When cubic zinc telluride is calculated with at 0 K, r²SCAN, the largest clamped electro-optic coefficient is 4.50 pm/V, the constant-strain EO figure of merit n³r in the most favorable direction is 98.8 pm/V and the largest clamped electro-optic figure of merit n³r/ε with ε along the field is 9.39 pm/V. When monoclinic VTaC (P2/m, #10) is calculated with r²SCAN+rVV10, the ΔEf is -0.62 eV atom⁻¹. When orthorhombic SnLa₂As (Cmcm, #63) is calculated with Eliashberg theory (on r²SCAN's linear response, with PBEsol's spin-orbit correction), the Sommerfeld constant from r2SCAN with any spin-orbit coupling correction included is 7.86 mJ/(mol K²), the Tc (anisotropic Eliashberg, r2SCAN, any SOC correction included) is 0.9 K, the total EPC strength is 0.49, the Tc (isotropic Migdal–Eliashberg) is 0.6 K, the clean-limit λL (r2SCAN, SOC-corrected where applicable) is 113 nm and the ξ_clean is 469 nm. When Li7Cu2N3 (R-3m) is calculated with r²SCAN+rVV10, the modulus of rigidity is 46 GPa and the elastic modulus is 113 GPa. When rhombohedral PtMnF₆ (R3̄, #148) is calculated with hybrid DFT (HSE06), the calculated electronic band gap is 3.06 eV. When the (1 0 2) surface plane of ThCr2Si2-type Co₂SmP₂ is calculated with DFT (r2SCAN), the WF is 4.04 eV. We ran r²SCAN+U with independent particles and r²SCAN+U's gap, at long wavelengths on cubic hafnium pyrovanadate (Pa3̄, #205) and found that its long-wavelength birefringence in the independent-particle approximation is 0.000 and its static refractive index in the independent-particle approximation is 2.05. We ran DFT (r2SCAN) on the (1 1 0) surface plane of orthorhombic GaLiGeO₄ (Imma, #74) and found that its specific surface energy is 1.10 J/m^2. We ran DFT (r2SCAN) on orthorhombic hafnium diarsenide (Pnma, #62) and found that its hyperbolic bandwidth is 0.00 eV, its chroma is 1, its CIELAB L* is 76, its CIE a* is -1, its CIE 1976 colour parameter b* is 0.0 and its minimum plasma energy over polarizations is 1.22 eV. We ran r²SCAN+U on trigonal V₂MnAg₂RaO₈ (P3̄, #147) and found that its volume is 14.2 Å³ per atom. We ran r²SCAN, from the Fermi surface on cubic InPtY₄ (F4̄3m, #216) and found that its mean intraband plasma frequency is 1.46 eV. When cubic FeMg₃O₄ (Pm3̄m, #221) is calculated with r²SCAN+U (remark: the magnetic order is undecided), the net magnetization is 0.00 μ_B/atom. When hexagonal rubidium tetrafluoroaluminate (P6̄2m, #189) is calculated with r²SCAN+rVV10, the crystal density is 3.67 g/cm3, the E_hull (compound itself excluded from the hull) is 13 meV/atom and the atomization energy per atom is 5.02 eV atom⁻¹. When palmierite-type barium orthovanadate is calculated with phonons at Γ and the response to a field (r²SCAN), the low-frequency dielectric constant used as input to AMSET is 19.4 and the ħω_po is 32 meV. When orthorhombic SrSi₆N₈ (Imm2, #44) (temperature: 300, mass of: Sr, mass: 226.0) is calculated with Boltzmann equation in r²SCAN, with Sr's mass set to 226, the r2SCAN Boltzmann-transport lattice thermal conductivity κ_lat at room temperature, averaged over x, y and z, with the mass of one element artificially changed is 14.28 W/m-K, the direction-averaged κL at room temperature without isotope scattering (r2SCAN phonon BTE, modified atomic mass for one element) is 14.60 W/m-K, the mean relative phonon linewidth at room temperature (BTE, r2SCAN, one element's mass changed) is 0.67 %, the wave-like tunneling fraction of the lattice thermal conductivity at room temperature from the Boltzmann transport equation in r2SCAN with the mass of one element altered is 2.46 %, the relative weight of four-phonon processes in the scattering of heat-conducting phonons at room temperature after changing the mass of one atomic species (r2SCAN Boltzmann transport) is 9.2 % and the mean free path above which phonons carry half of the heat at room temperature (Boltzmann transport equation, r²SCAN, altered mass for one element) is 20.9 nm. We ran Boltzmann equation in r²SCAN on MgCd7O8 (P3m1) and found that its max/min LTC anisotropy at room temperature (DFT-r2SCAN + BTE) is 1.39, its minimum principal component of κph(300 K) from the BTE at the r²SCAN level is 5.71 W/m-K, its mean phonon Γ/ω at room temperature (r2SCAN BTE) is 1.51 % and its mean phonon thermal conductivity at room temperature calculated with the r2SCAN functional is 6.45 W/m-K. We ran r²SCAN+rVV10 on hexagonal VTa₃S₆ (P6₃22, #182) (remark: the magnetic order is undecided) and found that its net magnetization is 0.00 μ_B/atom. When hexagonal Al₃RuSc₂ (P6₃/mmc, #194) is calculated with DFT (r2SCAN), the avg. imaginary dielectric constant from band-to-band transitions (800–2500 nm) is 36.8, the mean absorption cross section per unit volume of a small sphere in water at wavelengths from 700 to 1350 nm is 4.1 μm² per μm³ and the mean absorption cross section per unit volume of a small sphere in water at wavelengths from 400 to 700 nm is 15.3 μm² per μm³. When monoclinic HfMgLi₂S₄ (C2/m, #12) is calculated with hybrid DFT (HSE06), the calculated electronic band gap is 2.21 eV. We ran r²SCAN+U on triclinic Co₂P₃O₁₀ (P1̄, #2) and found that its volume is 15.0 Å³ per atom. We ran r²SCAN+rVV10 on the (011) surface of BaSrMgP2 (Cmc21) and found that its specific surface energy is 0.79 J/m^2. We ran DFT (r2SCAN) on Sr4Nb2O9 (P-3c1) and found that its crystal density is 4.94 g/cm3, its E_hull (compound itself excluded from the hull) is 41 meV/atom and its atomization energy per atom is 6.17 eV atom⁻¹. When orthorhombic ReYO₄ (Cmcm, #63) is calculated with DFT (r2SCAN), the modulus of rigidity is 76 GPa and the elastic modulus is 198 GPa. When tetragonal Pd₄SrSi₂ (P4₂/mnm, #136) is calculated with DFT (r2SCAN), the crystal density is 7.96 g/cm3, the E_hull (compound itself excluded from the hull) is 45 meV/atom, the atomization energy per atom is 4.64 eV atom⁻¹ and the electronic DOS g(EF) is 0.52 per eV per atom. We ran Boltzmann equation in r²SCAN on trigonal AlInAg₂O₄ (P3̄m1, #164) and found that its coherence fraction κC/(κP + κC) at room temperature from r2SCAN BTE calculations is 1.42 %, its max/min LTC anisotropy at room temperature (DFT-r2SCAN + BTE) is 1.26, its minimum principal component of κph(300 K) from the BTE at the r²SCAN level is 14.37 W/m-K, its mean phonon Γ/ω at room temperature (r2SCAN BTE) is 1.94 % and its lattice thermal conductivity (κxx + κyy + κzz)/3 at room temperature (r2SCAN, BTE) is 15.62 W/m-K. When tetragonal double perovskite WCdSr₂O₆ is calculated with DFT (r2SCAN), the crystal density is 6.91 g/cm3, the E_hull (compound itself excluded from the hull) is 17 meV/atom and the atomization energy per atom is 5.57 eV atom⁻¹. We ran DFT (r2SCAN) on the (100) surface of Ba4InBi4 (P42/nmc) and found that its specific surface energy is 0.44 J/m^2. When the (1 0 0) surface plane of tetragonal Nb₂Mg₃O₈ (I4₁/a, #88) is calculated with DFT (r2SCAN), the specific surface energy is 1.14 J/m^2. We ran Boltzmann equation in PET-OMat, on a structure that the potential relaxed and DFT didn't on monoclinic CrMgBaF₇ (P2₁/c, #14) (temperature: 300) and found that its MLIP-BTE average phonon linewidth normalized by frequency at room temperature is 3.00 %, its wave-like tunneling fraction of κL at room temperature from the Boltzmann transport equation with a machine learning potential is 30.00 %, its 4ph share of the total scattering rate of heat-carrying phonons at room temperature (phonon BTE with an ML potential) is 7.0 % and its phonon mean free path at 50% cumulative lattice thermal conductivity at room temperature (BTE, machine-learning potential) is 12.9 nm. When tetragonal NdSeF (P4/nmm, #129) is calculated with r²SCAN+D4, the ΔEf is -3.26 eV atom⁻¹. When monoclinic W₄ZrO₁₂ (P2₁/c, #14) (element: O) is calculated with BSE on r²SCAN, the BSE core-exciton binding energy of the first O K-edge peak is -0.7 eV and the linear dichroism at the O 1s absorption edge is 1.71 Mb. When tetragonal barium manganese arsenide (I4/mmm, #139) is calculated with DFT (r2SCAN), the ΔEf is -0.99 eV atom⁻¹.